Computed values

formula; space group; case; expt.; functional; result
Cs2KCa2Cl7; I4/mmm; -; -; r2SCAN+rVV10; "electron density of states mass 0.45 m_e; effective density of conduction states at 300 K 7.5e+18 per cm³; distance to the next conduction band 0.33 eV; hole mass 6.0 m_e; hole density of states mass 13 m_e; effective density of valence states at 300 K 1.1e+21 per cm³"
VBiAgO5; No. 2; -; -; r2SCAN; "electron density of states mass 11 m_e; effective density of conduction states at 300 K 8.7e+20 per cm³; distance to the next conduction band of its spin 0.00 eV; hole mass 5.1 m_e; hole density of states mass 7.1 m_e; effective density of valence states at 300 K 4.8e+20 per cm³"
SnAgTeSe4; No. 74; -; -; r2SCAN+rVV10; states at the Fermi level 0.37 per eV per atom
Nb2Sn3Ni3Li4O16; No. 8; -; -; r2SCAN+U; largest spin moment within a sphere 1.67 μB
RbC3O3N7; No. 29; -; -; r2SCAN; "mean Bader charge (Rb) 0.91 e; mean Bader charge (C) 0.89 e; mean Bader charge (O) -0.41 e; mean Bader charge (N) -0.33 e"
MgCu8Sn3; P3m1; 119Sn Mössbauer spectrum; -; r2SCAN; mean isomer shift against CaSnO3 or SnO2 2.12 mm/s
Ga6CuRhBa2; No. 166; -; -; r2SCAN; "absorption of a small sphere in water (400 to 700 nm) 16 μm²/μm³; absorption of a small sphere in water (700 to 1350 nm) 5.1 μm²/μm³"
NpCaNa2Se4; No. 10; -; -; HSE06; calculated least direct gap 2.28 eV
Ga16Ru7Sc6; No. 225; ruthenium-99 Mössbauer spectra; -; r2SCAN; mean isomer shift against Ru metal -0.35 mm/s
Cu3KCs2P2; No. 166; -; -; r2SCAN+rVV10; "energy above hull 69 meV/atom; cohesive energy 3.08 eV/atom; density 4.28 g/cm³"
selenium monosulfide; No. 5; -; SeS (phase not stated): density 3.29 g/cm³; r2SCAN+rVV10; "energy above hull 56 meV/atom; cohesive energy 2.83 eV/atom; density 3.39 g/cm³"
GaMg4Ba5; No. 123; -; -; r2SCAN; "elastic constant (C11) 27.8 GPa; elastic constant (C12) 12.8 GPa; elastic constant (C13) 14.2 GPa; elastic constant (C33) 26.2 GPa; elastic constant (C44) 19.0 GPa; elastic constant (C66) 17.8 GPa"
PtSr2TeO6; No. 12; -; -; r2SCAN; "nearest neighbours (Te–O) 1.90 Å; nearest neighbours (Pt–O) 2.02 Å; nearest neighbours (Sr–O) 2.46 Å"
C8H24N7Ta; No. 12; -; -; r2SCAN+rVV10; mean electron effective mass 38.00 m_e
GaAu2Ag4; No. 65; -; -; r2SCAN; calculated band gap with spin-orbit coupling 0.00 eV
Ga5LaCa4; No. 123; -; -; r2SCAN; "permittivity at 633 nm (ε1) -11; permittivity at 633 nm (ε2) 17"
C34H22N4O8; No. 2; -; -; r2SCAN+rVV10; mean electron effective mass 17.00 m_e
CoCeCl6; No. 2; -; -; HSE06; sizes of the largest moments within atomic spheres (Co) 2.69 μB
CsMnCl3·2H2O; Pcca; -; -; r2SCAN+U; "mean field temperature 33 K; Curie Weiss temperature -34 K"
NbTiO4; No. 65; -; -; r2SCAN+U; "plasma frequency 2.51 eV; rms Fermi velocity 3.31 ×10⁵ m/s; resistivity times mean free path 26.9 ×10⁻¹⁶ Ω m²; lowest plasma frequency 2.12 eV; highest plasma frequency 3.13 eV; resistivity times mean free path along best axis 17.5 ×10⁻¹⁶ Ω m²"
Cr2K2HAsO10; No. 145; -; -; HSE06; calculated band gap with spin-orbit coupling 4.39 eV
AuAsS4; No. 2; -; -; r2SCAN+rVV10; "electron mass (at 18° from [1−1−1]) 0.44 m_e; electron mass (at 15° from [1−11]) 1.6 m_e; electron mass (at 7° from [110]) 11 m_e"
MgRb3Ge2Br9; No. 164; -; -; r2SCAN+rVV10; mean electron effective mass 0.30 m_e
TaZrFeO6; No. 102; -; -; r2SCAN+U shifted to the HSE06 gap; "onset of direct absorption at 1 per μm 3.92 eV; calculated onset above band gap 0.32 eV; onset of direct absorption at 10 per μm 4.25 eV; direct absorption at 589 nm 0.00 per μm; efficiency of an ideal solar cell 0.5 μm thick by direct absorption 0.2 %"